Simulation summary

Within rev-vdW-DF2, AlH(CH3) on Al/Ni-terminated NiAl(110) with preadsorbed Cp (3.7 nm⁻²) (cell cross-section 1.64 nm^2) (remark: this method missed its lab check on clean surfaces; the clean surface's cell may differ in width) is found to have a change in adsorption energy relative to the clean surface (positive = weaker binding) of 0.55 eV. The reaction S-H* + TiCl4 → S-TiCl3* + HCl (first ligand exchange) on 2×1-reconstructed Ge(100) with SH and H sharing each dimer and no alternation of the SH side along the row (periodic surface cell, 1.28 nm²) was studied in r2SCAN+rVV10, where its ZPE(TS) − ZPE(adsorbed state) equals -0.08 eV, its ZPE(TS) − ZPE(separated reactants) equals -0.05 eV, its zero-point vibrational contribution to ΔE_ads in the pre-reaction state equals 0.03 eV and its ZPE contribution to the overall reaction energy, with reactants and products both at infinite separation equals -0.05 eV.